DFT results

| Formula | System | Method | Remark | Result |
|---|---|---|---|---|
| H-covered GaN(000-1) | reaction GaCl3(g) + H* → GaCl2* + HCl(g) (exchange with a surface group; the molecule's Cl atom bonds to the surface group's H atom, and the rest of the molecule stays on the surface) at a surface N atom, H on three top atoms in four, 1.05 nm² cell | HSE06-D3(BJ)//r2SCAN+rVV10 | not checked against measurements | overall reaction energy, from separated reactants to separated products -0.45 eV |
| Si2Cl6* dissociation to 2 SiCl3* on the Si termination of NiSi2(111), precovered with 15.6 Ni per nm² | surface cell area 1.15 nm² | r2SCAN+rVV10//rev-vdW-DF2 | not checked against measurements | reaction energy relative to isolated adsorbed species, without coadsorbate interactions -2.55 eV |
| SiH3CH3(ads) → SiH2CH3(ads) + H(ads) on tetragonal WSi2(112) (Si termination, Si precoverage 14.5 nm⁻²) | surface cell area 1.24 nm² | r2SCAN+rVV10//rev-vdW-DF2 | not checked against measurements; the surface itself rearranges; the layer rearranges into a lower form than its reference; an adsorbed state may be short-lived; the search may have missed a lower arrangement of the layer | reaction energy relative to isolated adsorbed species, without coadsorbate interactions -1.28 eV |
| reaction MoH2(Cp)* → MoH(Cp)* + H* on Si-terminated Mo5Si3(110) | - | r2SCAN+rVV10//rev-vdW-DF2 | this method puts whole depositions too far uphill | reaction energy relative to isolated adsorbed species, without coadsorbate interactions -0.36 eV |
| dissociation of adsorbed cyclo[CH(SiI)CHCHCHCH] into adsorbed Cp and SiI on the Si-terminated C49-TiSi2(021) surface (lattice parameters a < c < b) | - | rev-vdW-DF2 | not checked against measurements | reaction energy relative to isolated adsorbed species, without coadsorbate interactions -0.05 eV |
| CH3C(O)CHC(CH2)O loss from adsorbed Ir(CH3C(O)CHC(CH2)O)(acac)2 to give Ir(acac)2* + CH3C(O)CHC(CH2)O* on Ir(100) | acac: acetylacetonate | optB88-vdW//rev-vdW-DF2 | this method puts whole depositions too far uphill | reaction energy relative to isolated adsorbed species, without coadsorbate interactions -1.02 eV |
| clean InAs(110) | etch step *AsH2 + *AsH → *As + AsH3(g) (AsH3 forming from AsH2 and a neighbouring AsH; once the site has reacted with 3 HBr), 1.57 nm² surface cell | RPBE//r2SCAN+rVV10 | not checked against measurements; the initial surface may have a lower form | energy change of reaction through to fully separated products -0.03 eV; energy change of the surface reaction up to the adsorbed products, without desorption 0.69 eV |
| a-Zn2SiO4 | reaction Si-O + NH3 → Si-NH2 + H-O of one molecule with one Si-O bond, at one typical 1.61 Å bond of the attacked SiO4 unit, leaving O shared by 1 Si and 2 Zn, its other bonds at 108° and 143° to this one | PBE0-D3(BJ) on r2SCAN+rVV10 geometries | the same calculation in r2SCAN+rVV10 missed its lab check on reaction energies; a learned potential made the glass; other bonds change too; the search is unsure in glasses with a metal; the attacked bond doesn't fully break | net reaction energy E_rxn (reference: molecule in vacuum and empty glass matrix, negative values favorable) 1.41 eV |